Calculations on Co1 Rh1 (space group P-6m2, no. 187) with AM05 (remark: doubtful: it includes the strain energy of another functional's geometry) yield a formation energy from the elements of 0.07 eV per atom.
With r2SCAN+D3(BJ), we obtain for TaNb2VO10 (space group Pm) (+0.75% uniaxial strain along [100]) a unit-cell edge length a of 6.616 angstrom, a unit cell dimension b of 3.741 angstrom, a unit-cell parameter c of 6.722 angstrom, a mass per unit volume of 5.766 g/cc, a mean distance to the closest neighbouring atom of 1.817 angstrom and a min. Ta–1NN distance of 1.810 angstrom.
With DFT (PBE), we obtain for wurtzite CuH (biaxial ε∥ = -2%, (10-10) plane) an E_strain of 3.186 meV/atom and a half-trace of the in-plane stress tensor (compression negative) of -3.282 GPa.
Calculations on As2 Be1 K4 (space group R-3m, no. 166) with DFT (LDA) yield a computed band gap of 0.94 eV.